rev-vdW-DF2 gives cubic ordered Mn$_2$RuSi$_{0.25}$Ge$_{0.75}$ (P$\bar{4}$3m) (remark: doubtful: it includes the strain energy of another functional's geometry) an energy of mixing ΔE$_{mix}$ (reference states: Mn$_2$RuSi and Mn$_2$RuGe, both in space group F$\bar{4}$3m) of 1.574 meV atom⁻¹.